Calculated properties

a-Si$_{3}$N$_{4}$ (4.3 F nm⁻², 4.3 NH nm⁻²), etch step (*N)2(*NH)SiF + HF(g) → (*N)2SiF2···*NH2 (HF adding across the Si-N back bond (to *NH)), Si with F at 1.59 Å and N at 1.69, 1.80 and 1.84 Å in the initial state, 1.16 nm² per cell by r²SCAN+rVV10 (remark: one patch of a glass that a learned potential made; one site of one small amorphous model; the surface is metastable, as it has a lower form) => Si-F distance at the transition state (a bond that the reaction forms) 2.05 Å, N-H distance at the transition state (a bond that the reaction forms) 1.26 Å, fluorine–hydrogen separation in the transition state for the bond that breaks 1.18 Å, lower bound on the magnitude of the TS imaginary frequency 959 cm-1
clean GaAs(110), strained by −3.0% in its plane, neutral In atom on Ga's site, 1.27 nm² cell by ωB97M-V//r²SCAN+rVV10 (remark: r2SCAN+rVV10 missed its lab check) => E$_{seg}$(6→surface), negative = favourable -0.23 eV, subsurface segregation energy from layer 6 to layer 2, negative if favored -0.16 eV, subsurface segregation energy from layer 6 to layer 3, negative if favored -0.01 eV, layer-6-to-layer-4 segregation energy, negative values favour segregation -0.01 eV
bare Ru(0001), band of the bend of CH bonded to two C, Pt and Ru (mixed with the C-C stretch of CH bonded to two C, Pt and Ru; the 2nd highest in wavenumber of 8 such; 2 modes per cell) at the reacting site after the step Pt(MeCp)Me3 → C9H15Pt* + H* (Pt(MeCp)Me3 dissociates at a C-H bond of the ring's methyl), 1.0 nm² cell by r²SCAN+rVV10 (remark: not checked against measurements; the product may have lower forms) => out-of-plane IR intensity per cell 2.7 km/mol
α-Al$_{2}$O$_{3}$ (R$\bar{3}$c, No. 167), $\mathrm{Ru_{i}}$ defect, charge 0, spin 1, about S6 symmetry, nucleus: Ru with 2 Al at 2.20 Å and 6 O at 2.22 Å, part of the defect and with the most spin by DFT-HSE06 (remark: the ground state is unsure) => spin-up minus spin-down electron count in the atom's Voronoi cell 1.605 electrons, N$_{s}$↑ − N$_{s}$↓ in the atom's PAW sphere 0.001 electrons, local p-channel spin population (PAW-sphere projection) -0.002 electrons, N$_{d}$↑ − N$_{d}$↓ in the atom's PAW sphere 1.590 electrons
ordered GeSe$_{0.25}$S$_{0.75}$ (P$\bar{1}$, No. 2), $\mathrm{B_{i}}$ defect, ordered alloy by r²SCAN+rVV10 (remark: this charge state isn't settled) => nearest-neighbour B–S distance, charge state +3 1.92 Å, nearest-neighbour B–S distance, charge state +2 1.90 Å, nearest-neighbour B–S distance, charge state +1 1.89 Å, nearest-neighbour B–S distance, charge state -2 1.79 Å, nearest-neighbour B–S distance, charge state -3 1.81 Å
homogeneous gas-phase protolytic reaction between InCl$_{3}$ and PH$_{3}$ producing In(PH$_{2}$)Cl$_{2}$ and HCl by ωB97X-D3(BJ) => r(In–Cl) of the reacting bond in the first reactant 2.28 Å, Mayer's bond order for the reacting indium-chlorine bond in the first-listed reactant 1.06, Hirshfeld partial charge on the In atom of the first reactant 0.67 e, length of the reacting H–P bond in the second reactant 1.42 Å, Mayer bond order of the second reactant's reacting hydrogen–phosphorus bond 0.98
alpha-quartz SiO$_{2}$, $\mathrm{P_{Si}}$–$\mathrm{P_{Si}}$ center, μ$_{tot}$(q = -1) = 1 μB, μ$_{tot}$(q = -2) = 0 μB, q = -2 in a metastable atomic configuration by DFT-HSE06 (remark: one charge is never the lowest (negative U); it has rearranged away from the named sites; such energies were too low in their lab check) => vertical optical ionization energy, electron to the conduction band, initial charge state -2 3.61 eV, vertical emission energy for recombination of a valence band hole with the defect in charge state -2 4.22 eV
the reaction HCOOH* → HCOO* + H* on Ir(111) precovered with 1.9 hfac per nm², 1.61 nm² cell, hfac: hexafluoroacetylacetonate by harmonic transition-state theory on r²SCAN+rVV10//rev-vdW-DF2 (remark: the same calculation in rev-vdW-DF2 missed its lab check on clean surfaces' barriers) => decadic logarithm of the forward rate coefficient in s⁻¹ at 200 °C 8.8, decadic logarithm of the forward rate coefficient in s⁻¹ at 300 °C 9.5, decadic logarithm of the forward rate coefficient in s⁻¹ at 400 °C 10.0, log10 of the reverse rate coefficient in s⁻¹ per surface site at 300 °C, for unit coverages of the reacting species 3.4
TaN (P-62m), Ar migration by the interstitial mechanism, on the way Ar takes a site of N and pushes that atom out, at the highest saddle for diffusion along [001], Ar next to 4 Ta and 2 N, host Ta/N displaced off the lattice sites by DFT-r2SCAN (remark: rough, from a coarse k-mesh) => relaxation volume 21.9 Å^3
aqueous oxidation of the Si-H bond of Si(OH)3-H by peracetic acid with HF, 3 more explicit waters, c(etchant) = 1 mol/L, etchant preassembled, oxidation in multiple steps by PBE0-D3(BJ)/SMD//B3LYP-D4 (remark: this method missed its lab check) => effective activation Gibbs energy at 25 °C (maximum rise above the lowest preceding minimum, reactants included) 80.2 kJ/mol, log10 k (Eyring, per bond, k in s⁻¹, 25 °C, 1 M preassociated etchant) -1.3
aqueous-phase [Cu(C$_{2}$H$_{4}$NO$_{2}$)(H$_{2}$O)], distorted T-shaped, singlet, ligand bound by 1 O on N and 1 carbonyl O, protonated at amide N; ligand, in any protonation state: acetohydroxamate by ωB97M-V/SMD//B3LYP-D4 with no outer waters => highest occupied molecular orbital (HOMO) energy -8.230 eV, energy of the lowest unoccupied molecular orbital (which may be diffuse) 0.620 eV, solvation free energy (continuum model) -92.0 kJ/mol, electric dipole moment 3.51 D
4H-SiC (P6$_{3}$mc, No. 186), $\mathrm{Si_{C}}$–$\mathrm{Ti_{Si}}$ center, minimum-energy configuration at every charge state by DFT-r2SCAN (remark: not checked against measurements) => minimum principal component of the elastic dipole tensor for q = 0 (positive = expansive) 14.6 eV, P$_{2}$ (q = 0), elastic dipole tensor eigenvalue with P$_{1}$ ≤ P$_{2}$ ≤ P$_{3}$ (positive for expansion) 33.1 eV, highest principal component of the elastic dipole tensor, P$_{max}$ (charge state 0, positive for expansion of the host) 33.1 eV